We ran r2SCAN meta-GGA on WN2 [P-6m2, no. 187] and found that its orientationally averaged electronic relative permittivity ε_r,∞ is 13.24 and its isotropically averaged refractive index n(λ → ∞) is 3.639.
We ran GGA-PBEsol on InGa5As3Sb3 [P3m1, no. 156] (+2.4% equibiaxial strain in (0001)) (remark: without LO-TO splitting) and found that its highest optical phonon frequency at Γ is 247 cm-1.
When Hf5Mg [P4/mmm] is calculated with MACE-MPA-0 (machine-learned potential), the min. optical phonon freq. at Γ (imag. as negative) is 46.40 cm-1.
When CdPbSnSe3 [P3m1, no. 156] is calculated with PET-MAD-S 1.6 (machine-learned potential) (remark: without LO-TO splitting), the highest optical phonon frequency at Γ is 159 cm-1.
We ran HSE06+D3(BJ) on SiSbH [R3m] and found that its m_e* is 0.29 m₀.
We ran HSE06+BSE on Ta2O5 [Cmmm, no. 65] (+1.2% equibiaxial strain in (100)) and found that its binding energy of the lowest zero-momentum exciton is 0.458 eV, its energy of the lowest optically active exciton is 3.882 eV and its refractive index at 589 nm including excitonic effects is 2.348. Measurements on unstrained Ta2O5 (phase not stated) find a refractive index of 2.28 (at 400 nm).
We ran PET-OMAD-S (machine-learned potential) on KLiMgS2 [I-4m2, no. 119] and found that its enthalpy of formation is -1.37 eV/atom.
When LuSc2Co3C6 [C2] is calculated with N12, the density of states within about 0.4 eV of the Fermi energy is 0.404 states/eV per atom and the ΔE_mix vs. Amm2 ScCoC2 and Amm2 LuCoC2 is 8.897 meV/atom.
We ran DFT-LDA on LaY2LuO6 [P3m1, no. 156] (-1.5% equibiaxial strain in (0001)) and found that its volume per atom is 13.2 Å3/atom.
We ran GGA-PBEsol on Sr2Ge [Fm-3m, no. 225] and found that its enthalpy of formation is -0.52 eV/atom.
When Pd4Au [Immm, no. 71] is calculated with HSEsol, the volume per atom is 14.9 Å3/atom.
When Ti2PtPdGa2 [P-6m2, no. 187] (under 16 GPa pressure) is calculated with GGA-PBEsol, the ΔV/V is -7.852 %.
When L21 TiCu2Al (+0.8% equibiaxial strain in (001)) is calculated with r2SCAN meta-GGA (remark: without LO-TO splitting), the highest optical phonon frequency at Γ is 304 cm-1.
We ran WC on Al (-3.6% uniaxial strain parallel to [111]) (remark: doubtful: the k-mesh, or the interpolation on it, may be too coarse) and found that its elastic strain energy is 10.73 meV/atom and its uniaxial stress (tension positive) is -6.027 GPa.
We ran HISS on Rb4HgP2 [R-3m, no. 166] and found that its computed minimum direct band gap is 1.730 eV and its m_h* (harmonic average over directions) is 1.960 m₀.
When Li2Tl2STeSe2 [P1, no. 1] is calculated with HSE06 hybrid DFT, the highest zone-center phonon frequency of the computed cell is 354.2 cm-1 and the ΔE_mix vs. C2 Li2Tl2STe3 and C2 Li2Tl2SSe3 is 4.638 meV/atom.
When YZrCu2 [Amm2, no. 38] is calculated with BEEF-vdW, the density of states within about 0.2 eV of the Fermi energy is 1.220 states/eV per atom and the Fermi-surface average of v_F is 1.854 10⁵ m/s.
We ran rev-vdW-DF2 on HfGe3Zr4N2 [Fmmm, no. 69] and found that its density of states within about 0.2 eV of the Fermi energy is 0.686 states/eV per atom.
We ran r2SCAN+rVV10 on NiRe2O8 [P-3m1, no. 164] (+2% equibiaxial strain in (0001)) and found that its largest local magnetic moment (spin contribution) is 1.719 μB, its elastic strain energy is 3.567 meV/atom and its mean in-plane stress (negative in compression) is 1.927 GPa.
When Li2CaCl2Br2 [Cmmm, no. 65] is calculated with PBE0, the computed band gap E_g is 6.71 eV.
We ran GGA-PBEsol on TiTaCu [P4/nmm, no. 129] (under 3 GPa pressure) (remark: without LO-TO splitting) and found that its highest optical phonon frequency at Γ is 267 cm-1.
When Al3InSi2O10 [Pnn2, no. 34] is calculated with r2SCAN meta-GGA, the mass density is 3.699 g/cm3, the mean NN distance is 1.717 Å, the a-axis lattice constant is 7.908 Å, the cell parameter along the b axis is 8.030 Å, the cell length c is 5.825 Å and the mean In-site bond distance (CN = 6) is 2.118 Å.
We ran HSE06 hybrid DFT on CdZn3Se4 [R3m, no. 160] (-2.4% equibiaxial strain in (11-20)) and found that its ε_zz (z normal to the (11-20) plane) is 2.084 %.
When NbSe3S8 [C2, no. 5] is calculated with r2SCAN+D3(BJ), the avg. distance from Se to its 2 NNs is 2.316 Å and the avg. distance from Nb to its 2 NNs is 2.403 Å.
We ran r2SCAN meta-GGA on VIrSn [F-43m, no. 216] (remark: without LO-TO splitting) and found that its highest optical phonon frequency at Γ is 205 cm-1.
We ran r2SCAN meta-GGA on RbCdYF6 [P312] and found that its mass density is 3.704 g/cm3, its mean NN distance is 2.262 Å, its a-axis lattice constant is 6.012 Å and its mean Y-site bond distance (CN = 6) is 2.182 Å.
We ran r2SCAN meta-GGA on Pd2CuIn [P4/mmm] and found that its bulk modulus K is 154 GPa.
When LuTiNO2 [I2_12_12_1, no. 24] is calculated with r2SCAN meta-GGA, the m_e* is 0.77 m₀.
We ran GGA-PBEsol on Hf2Zr2As [P-3m1, no. 164] (remark: without LO-TO splitting) and found that its highest optical phonon frequency at Γ is 254 cm-1.
We ran PET-OMat-S (machine-learned potential) on Ca2La4Pd3Pt3 [I4/mmm, no. 139] and found that its transverse elastic wave velocity in the polycrystal is 1.527 km/s and its Debye temperature from elastic constants is 177.4 K.
When MgCdZn5S7 [R3m, no. 160] is calculated with GGA-PBEsol, the m_e* is 0.18 m₀.
When MgHg4S4Se [R3m, no. 160] is calculated with r2SCAN meta-GGA, the min. optical phonon freq. at Γ (imag. as negative) is 18.40 cm-1.